transition-state theory on rev-vdW-DF2//r²SCAN+rVV10 (no better than guessing on published processes) predicts that the initial uptake of MoO2Cl2 with no inhibitor on Si(110), with one H on each top Si atom versus amorphous HfO2 with 6.7 OH per nm² (P_prec = 10 Pa) (remark: this method missed its lab check on sticking probabilities; first steps on ideal surfaces, not a film's selectivity; one patch of a glass that a learned potential made; the limits are for a further step that takes 1 s or no time; this approach missed its lab check on selectivity; uptake on H-terminated Si(110) is rough) has a lower limit of log10 of the uptake rate on H-terminated Si(110) over that on HfO2 (250 °C) of -11.4, a lower limit of log10 of the uptake rate on H-terminated Si(110) over that on HfO2 (400 °C) of -9.8, a upper limit of log10 of the uptake rate on H-terminated Si(110) over that on HfO2 (250 °C) of -10.0 and a upper limit of log10 of the uptake rate on H-terminated Si(110) over that on HfO2 (400 °C) of -8.7.